First-principles data

ωB97M-V/SMD//B3LYP-D4 with no outer waters predicts that the aqueous conversion of [VOCl2(H2O)3]⁺ (distorted octahedral, singlet) to [VOCl2(H2O)2]⁺ (square pyramidal, singlet) (balancing H2O in the liquid state) (remark: not checked against measurements) has a standard Gibbs free energy change at 25 °C of 17.2 kJ mol⁻¹.
r2SCAN-D4/SMD//B3LYP-D4 with no outer waters gives the aqueous conversion of [Zr(NH2O)(OH)3(H2O)2] (distorted pentagonal bipyramidal, singlet, ligand bound by 1 O on N and 1 amine N) to [Zr(NH2OH)(OH)4] (trigonal bipyramidal, singlet, ligand bound by 1 O on N, protonated at amine N) (balanced by liquid water; ligand, in any protonation state: hydroxylamine) (remark: not checked against measurements) a standard Gibbs free energy change at 25 °C of 4.8 kJ mol⁻¹.